First-principles data

Cs2F2Ni2O3 in C2/m by DFT-r2SCAN => largest local spin magnetic moment μ_spin 1.800 μ_B
Al3As8B5 in Pm, P = 4 GPa by rev-vdW-DF2 => a 8.376 Å, lattice parameter b 3.442 Å, lattice parameter c 8.908 Å, density 4.754 g/cm³, mean nearest-neighbour distance 2.060 Å, shortest B–neighbor distance in the first coordination shell 1.714 Å
S2Se2TaW in P3m1 by DFT (LDA) => electronic density of states near the Fermi level (within about 0.4 eV) 0.349 states/eV per atom
B6P (boron subphosphide) in R-3m, (10-10)-plane biaxial strain: -1% by DFT-PBEsol => average volume per atom 8.5 Å^3/atom
La2SSe2 in P-6m2, (10-10)-plane biaxial strain: -1% by DFT-r2SCAN => average volume per atom 34.6 Å^3/atom
Cd5S4Se in Cm by PET-OMAD-S (machine-learned potential) => average volume per atom 25.4 Å^3/atom
MgPb in Pmma by DFT-PBE => electronic density of states near the Fermi level (within about 0.2 eV) 0.427 states/eV per atom, average Fermi velocity 10.91 10⁵ m/s
tetragonal WO3 in P4/ncc, +3.6% biaxial strain in the (001) plane, other dimensions held by DFT-PBEsol (remark: doubtful) => directional harmonic mean hole mass ⟨1/mh*⟩⁻¹ 1.693 m₀